compound, system, method, remark, reaction energy for separately adsorbed reactants and products [eV]
the reaction Al(C2H5)3* + NiCl2* → Al(C2H5)3Cl* + NiCl* on Al-terminated NiAl(100), -, optB88-vdW//rev-vdW-DF2, this method puts whole depositions too far uphill, -0.15
CH₃CH₂I(ads) → CH₂CH₂I(ads) + H(ads) on Ir(111) at a PF₃ precoverage of 2.9 nm⁻², 1.03 nm² cell, r²SCAN+rVV10//rev-vdW-DF2, not checked against measurements, -0.09